Calculated properties

Task: estimate the DFT-r2SCAN result for the (211) face of W-Ir compound WIr₇ (Fm3̄m, cubic).
Answer: surface energy 3.1 J/m²

Q: What does r2SCAN+U+rVV10 give for CoWTeO₆ (P2₁2₁2, orthorhombic)?
A: The formation energy is -1.6 eV per atom.

Q: What does r2SCAN+rVV10 give for the (11-22) surface of Ca10Pb3Bi3 (P-62m)?
A: The surface energy is 0.8 J/m².

Task: estimate the r2SCAN+rVV10 result for the scandium tantalum boride Sc₂TaB₆ (P6/mmm, hexagonal).
Answer: volume 10 Å³ per atom

Task: estimate the band alignment in G0W0 (on r2SCAN's bands) result for the (101̄0) face of hexagonal GaN.
Answer: margin for making hydrogen at pH 7 by G0W0 0.56 eV, margin for making oxygen at pH 7 by G0W0 1.76 eV and limiting margin for splitting neutral water by G0W0 at the most stable face 0.56 eV

Q: What does DFT-r2SCAN give for the scandium indium oxide Sc₂In₄O₉ (P3̄c1, trigonal)?
A: The magnetic moment is 0.0 μB per atom.

Q: What does r2SCAN+rVV10 give for the Ti-Co-Ga compound TiCoGa₅ (P4/mmm, tetragonal)?
A: The shear modulus is 63 GPa and the Young's modulus is 161 GPa.

Task: estimate the the study of a defect (r2SCAN, against HSE06's band edges, with one trapped carrier's self-interaction removed) result for Y_Te in alpha-TeO₂.
Answer: defect's formation energy in mid-gap, under the growth that favours it 0.91 eV